Formula; Space group; Functional; Result
Sc4BBi2; I4/mmm; r2SCAN meta-GGA; "Bi quadrupolar coupling constant C_Q (absolute value) 166 MHz; highest Bi NQR frequency 27.6 MHz"
HfPtAl2; #63; r2SCAN meta-GGA; "Al quadrupolar coupling constant C_Q (absolute value) 4.01 MHz; highest Al NQR frequency 1.20 MHz"
TiNi2Zn; #123; r2SCAN meta-GGA; "Ni quadrupolar coupling constant C_Q (absolute value) 4.58 MHz; highest Ni NQR frequency 2.29 MHz; principal EFG component V_zz at the Zn site -2.55 ×10²¹ V/m²; (V_xx − V_yy)/V_zz at the Zn site 0.00; Zn quadrupolar coupling constant C_Q (absolute value) 7.53 MHz; highest Zn NQR frequency 2.26 MHz"
Ca2MgIr3Ge4; P-4m2; r2SCAN meta-GGA; "Mg quadrupolar coupling constant C_Q (absolute value) 4.97 MHz; highest Mg NQR frequency 1.49 MHz"
SrO2; #139; r2SCAN meta-GGA; "O quadrupolar coupling constant C_Q (absolute value) 18.6 MHz; highest O NQR frequency 5.57 MHz"
Ag2CuBrCl2; #36; r2SCAN+rVV10; "Cl quadrupolar coupling constant C_Q (absolute value) 15.6 MHz; highest Cl NQR frequency 8.23 MHz"
ZrCuAu2; #59; r2SCAN meta-GGA; "Cu quadrupolar coupling constant C_Q (absolute value) 8.54 MHz; highest Cu NQR frequency 4.89 MHz"
CaBeF4; I41/amd; r2SCAN meta-GGA; "Be quadrupolar coupling constant C_Q (absolute value) 0.066 MHz; highest Be NQR frequency 0.033 MHz; principal EFG component V_zz at the F site 6.23 ×10²¹ V/m²; (V_xx − V_yy)/V_zz at the F site 0.38"